Calculated properties

| crystal | space group | system | theory | remark | result |
|---|---|---|---|---|---|
| Al₂Sc₂InN₅ | C2/m, monoclinic | - | DFT (LDA) | - | m_h* (harmonic average over directions) 0.534 m₀ |
| α-CoSO₄ | - | at 4.5 GPa | PET-OMat-S (machine-learned potential) | without LO-TO splitting | ω_max(Γ) 1172 cm⁻¹ |
| Zr₂WSiO₈ | R3m, rhombohedral | - | PET-OMat-S (machine-learned potential) | without LO-TO splitting | ω_max(Γ) 1082 cm⁻¹ |
| KBiHf2O6 | Pmm2 | +3% uniaxial strain along [010] | DFT-PBE | - | mean atomic volume 14.6 Å³ per atom |
| GaAl₇P₈ | Pm, monoclinic | uniaxial ε_[010] = +2%, ε_⊥ = 0 | DFT-r2SCAN | - | low-frequency dielectric constant 9.9 |
| In3As2Sb | P1 | +2.25% biaxial strain in the (010) plane, other dimensions held | HSEsol | - | calculated band gap 0.00 eV |
| CsRbLi₄Br₆ | C2/m, monoclinic | - | DFT-PBEsol | - | m_h* (harmonic average over directions) 0.896 m₀ |
| HfTiO₄ | P2₁/m, monoclinic | cell parameters taken from HfZrO₄ | DFT-PBE | - | mean nearest-neighbour (NN) spacing 1.962 Å; avg. NN distance at the Ti site (4 neighbors) 1.959 Å |
| InCu₃O₂ | P2, monoclinic | under biaxial strain of +2.4% in the (001) plane | DFT (LDA) | - | mean atomic volume 14.6 Å³ per atom |
| layered double perovskite BaLaCo₂O₆ | - | under +3% shear between [001] and [110] | DFT-PBE | - | mean nearest-neighbour (NN) spacing 2.085 Å; d_min(Ba–first shell) 2.770 Å; longest center-to-vertex distance in the Ba coordination polyhedron 2.877 Å |
| Hf2N2O | P21/m | - | DFT-r2SCAN | - | mean atomic volume 12.3 Å³ per atom |
| Ge2ScGa3S8 | C222 | - | RPBE | - | N(E) within ~0.4 eV of E_F 0.198 states/eV per atom |